Calculated properties

crystal & space group & case & method & result \\
\hline
monoclinic Bi2CoHf4 & C2/c & Ir_Co defect, 1 in 4 & r2SCAN & lattice constant a 12.20 Å; lattice constant b 11.05 Å; lattice constant c 5.181 Å; mean distance from the doped site to its 10 nearest neighbours 2.712 Å; change in volume per atom 1.058 % \\
tetragonal Ni2PtCo & I4/mmm & - & MS0 & density of states within about 0.4 eV of the Fermi level 0.733 states/eV per atom; spin polarisation near the Fermi level -55.67 %; largest spin moment on one atom 2.030 μB \\
hexagonal Al3Co2W3 & P-62m & - & PBEsol & volume 14 Å³/atom \\
perovskite AlTi3C & - & vanadium incorporated on the titanium sublattice, 1 in 24 & HSE06 & density of states within about 0.4 eV of the Fermi level 0.475 states/eV per atom \\